Calculated properties

compound	system	method	remark	result
aqueous Si–N bond cleavage in Si(NH<sub>2</sub>)<sub>3</sub>-NH<sub>2</sub> (Si3N4 cluster model) by H2O with the assistance of H<sub>2</sub>SO<sub>4</sub>	reactants plus 3 explicit H2O, preformed etchant complex conc. 1 M, associative mechanism	ωB97M-V/C-PCM//B3LYP-D4	this method missed its lab check; in ωB97M-V/SMD it lies below a neighboring minimum, so is no barrier from that side	ΔG(separated reactants → TS2) at 25 °C (H transfer) -66.2 kJ mol⁻¹
rupture of the Si–N bond of Si(NH<sub>2</sub>)<sub>2</sub>F-NHSiH<sub>3</sub> (a molecular model of silicon nitride) by a water molecule aided by the H<sub>2</sub>PO<sub>4</sub>⁻ anion under aqueous conditions	3 additional explicit H₂O, etchant at 1 mol L⁻¹, associative reaction path	LC-ωPBE-D3(BJ)/SMD//B3LYP-D4	this method missed its lab check; in ωB97M-V/SMD it lies below a neighboring minimum, so is no barrier from that side	ΔG(separated reactants → TS2) at 25 °C (H transfer) 15.2 kJ mol⁻¹; G(TS3, H transfer) − G(isolated reactants) at 25 °C -7.8 kJ mol⁻¹; Gibbs energy of the sixth transition state relative to the separated reactants (H transfer, 25 °C) -30.2 kJ/mol